Simulation summary

BaBiRuO6 (P312) was studied in r²SCAN, where its distance to the next valence band of its spin equals 0.00 eV.

Within r2SCAN+rVV10, Li2NpBr6 (P-31c) is found to have a distance to the next valence band of its spin of 0.00 eV.

Ag2NiTi2Se6 (P-31m) was studied in r²SCAN, where its distance to the next valence band of its spin equals 0.00 eV.

ordered Ba0.375Sr0.625MoO3 (P222) was studied in r2SCAN+U, where its distance to the next valence band of its spin equals 0.01 eV.

Within r2SCAN+U, Li3Mn2Cl7 (Cmc2_1) is found to have a distance to the next valence band of its spin of 0.02 eV.

K2Cu(SeO3)2 (C2/m) was studied in r²SCAN, where its distance to the next valence band of its spin equals 0.10 eV.

GdCd4O(BO3)3 (Cm) was studied in r²SCAN, where its distance to the next valence band of its spin equals 0.06 eV.

La12Cu6O25 (C2) was studied in r²SCAN, where its distance to the next valence band of its spin equals 0.00 eV.

Rb2GdScS4 (P-3m1) was studied in r2SCAN+rVV10, where its distance to the next valence band of its spin equals 0.00 eV.

K2LiUTe4 (P2/m) was studied in r2SCAN+rVV10, where its distance to the next valence band of its spin equals 0.01 eV.

Within r2SCAN+rVV10, Ba2ScNpS6 (P2_1/c) is found to have a distance to the next valence band of its spin of 0.00 eV.

Within r²SCAN, Ca2MnTcN4 (Pmmn) is found to have a distance to the next valence band of its spin of 0.74 eV.